Computed values

According to r2SCAN meta-GGA, La2AgZnSb4 (space group P-4m2) (biaxially strained by -2% in the (001) plane) has a theoretical electronic band gap of 0.00 eV.
According to DFT-LDA, Pb3Sn (space group P-4m2) has a theoretical electronic band gap of 0.00 eV.